1. NaBaScSi2O7 in P21/m, neutral O vacancy (site 4 of 5), 24-atom cell, from the pure elements: hybrid DFT (HSE06) E_f 6.01 eV